Calculations on Li3AgCl4 [#160] (+2% biaxial strain parallel to (0001)) with GGA-PBEsol yield a lowest optical phonon at the zone centre (negative if imaginary) of 24.34 cm⁻¹, a mean electronic relative permittivity of 2.851, a long-wavelength refractive index (mean over directions) of 1.688 and a birefringence (extraordinary less ordinary index) of -0.015.
With GGA-PBEsol, we obtain for K2CuCl [#63] (lattice fixed to that of K2CuBr) (remark: doubtful: a control may not isolate what it is meant to, or may not be quite as described) a lowest optical phonon at the zone centre (negative if imaginary) of 29.14 cm⁻¹.